Calculations on Sc2InAlN4 [Cmmm] (-2% biaxial strain in the (100) plane) with r2SCAN yield a cell length a of 6.363 Å, a lattice constant b of 8.753 Å, a unit cell dimension c of 3.067 Å, a density ρ of 5.595 g/cc, a mean NN distance of 2.144 Å and a d_min(Sc–first shell) of 2.195 Å.
With r2SCAN, we obtain for scandium aluminum nitride (ScAlN2) [P4/mmm, tetragonal] (biaxial ε∥ = +0.8%, (001) plane) a cell length a of 3.074 Å, a unit cell dimension c of 4.301 Å, a density ρ of 4.084 g/cc, a mean NN distance of 2.151 Å, a d_min(N–first shell) of 2.151 Å and a largest N–ligand distance in the first coordination shell of 2.174 Å.
With PBEsol, we obtain for KNa2P [Fm-3m] a cell length a of 7.170 Å, a density ρ of 2.091 g/cc and a mean NN distance of 3.105 Å.
With r²SCAN+D3(BJ), we obtain for titanium sulfide (TiS2) [P6_3mc, hexagonal] a cell length a of 3.404 Å, a unit cell dimension c of 11.61 Å, a density ρ of 3.192 g/cc, a mean NN distance of 2.415 Å, a d_min(S–first shell) of 2.414 Å and a largest S–ligand distance in the first coordination shell of 2.418 Å. Experimentally, TiS2 (P-3m1) has a density of 3.22 g/cm³ (293 K).